First-principles data

compound & space group & method & result \\
\hline
Ca3CoO6 & C2 & r2SCAN+U & N$_{V}$ (300 K) 4e+20 per cm³; energy separation to the next valence band of the same spin 0.01 eV; splitting between the highest spin-up and highest spin-down valence states 0.12 eV \\
NbBaKS$_{4}$ & Pnma, orthorhombic & r2SCAN+rVV10 & K 3p orbital occupancy per atom 6.0; VBM-referenced center of mass of the occupied K 3p partial DOS -13.09 eV; Ba 5p orbital occupancy per atom 6.0; VBM-referenced center of mass of the occupied Ba 5p partial DOS -12.03 eV; Nb 4d orbital occupancy per atom 3.9; S 3p orbital occupancy per atom 4.8 \\
K2Cr2GeSe6 & C2/m & r2SCAN+rVV10 & maximum sphere-projected spin moment 2.86 Bohr magnetons \\
BaAg2Nb2O7 & Imm2 & r²SCAN & Ag-site V$_{zz}$ 15.6 ×10²¹ V/m²; asymmetry parameter of the electric field gradient at Ag 0.12; Ba-site V$_{zz}$ -0.33 ×10²¹ V/m²; asymmetry parameter of the electric field gradient at Ba 0.25; Ba quadrupolar coupling magnitude 1.91 MHz; highest Ba NQR frequency 0.963 MHz \\